First-principles data

[rev-vdW-DF2//r²SCAN+rVV10] clean Ge(111)-2×2 with adatoms, reaction Si3H8(g) → Si3H7* + H* (dissociative adsorption; Si3H7 goes to the Ge rest atom and H to the Ge adatom) at an adatom and the nearest rest atom (bare Ge and bare Ge), 1.66 nm² cell (remark: r2SCAN+rVV10 missed its lab check on barriers): activation barrier from the adsorbed state = 0.70 eV, relative energy of the transition state (zero = separated reactants) = 0.24 eV, reverse barrier = 1.12 eV, max(Ej − Ei) over all states i and later states j of the reaction path = 0.70 eV
[HSE06-D3(BJ)//r²SCAN+rVV10] hydroxylated α-cristobalite SiO2(101) (single silanols, 4.9 OH/nm²), reaction O-W(NtBu)2(NMe2)* + NH2 → O-W(NtBu)2(NMeCH2)* + NH3 (hydrogen abstraction by a radical; following O-H* + W(NtBu)2(NMe2)2 → O-W(NtBu)2(NMe2)* + HNMe2; the grafted W is bonded to one O of the surface), 1.63 nm² surface cell (remark: not checked against measurements; depends by tenths of an eV on whether the radical is hydrogen-bonded; depends on whether the radical takes a hydrogen bond): Ea (from the adsorbed state) = 0.20 eV, transition state energy ETS referenced to the non-interacting reactants = 0.03 eV, reverse activation energy relative to the adsorbed products = 1.00 eV, overall activation energy (maximum energy increase from any state to any later state, including desorption) = 0.20 eV